Simulation summary

## AgNiTi4 (#123)
PET-OMat-S (machine-learned potential) results
bulk elastic modulus: 120 GPa

## S2Se2SnZn2 (#5)
PBEsol results
bulk elastic modulus: 37 GPa

## CuTlSSe (I212121)
PET-MAD-S 1.6 (machine-learned potential) results
bulk elastic modulus: 62 GPa

## NiTa3W2 (#123)
HSE06 results
bulk elastic modulus: 241 GPa

## LaZnAsO (R-3m)
PBEsol results
bulk elastic modulus: 92 GPa

## NaCd2GaSe3S (Cm)
PBEsol results
bulk elastic modulus: 43 GPa

## In5GaAs4Sb2 (C222)
MACE-MPA-0+D3(BJ) (machine-learned potential) results
bulk elastic modulus: 53 GPa

## CsKSe (#129)
PET-OMAD-S+D3(BJ) (machine-learned potential) results
bulk elastic modulus: 18 GPa

## AuBa2P (#225)
PBEsol results
bulk elastic modulus: 44 GPa

## ordered HgS0.8Se0.2 (#160)
MACE-MPA-0 (machine-learned potential) results
bulk elastic modulus: 46 GPa

## ordered Ba0.25Sr0.5Ca0.25S (#65)
SevenNet-l3i5 (machine-learned potential) results
bulk elastic modulus: 48 GPa

## NbPd (P4/mmm)
PBEsol results
bulk elastic modulus: 217 GPa

## SrAl2H2 (P-3m1)
PET-OMAD-S (machine-learned potential) results
bulk elastic modulus: 42 GPa

## LaY3Ag2 (P4/mmm)
PBEsol results
bulk elastic modulus: 51 GPa

## iridium trifluoride (#167)
PET-OMAD-S (machine-learned potential) results
bulk elastic modulus: 61 GPa

## NbRhSb (#216)
r2SCAN results
bulk elastic modulus: 167 GPa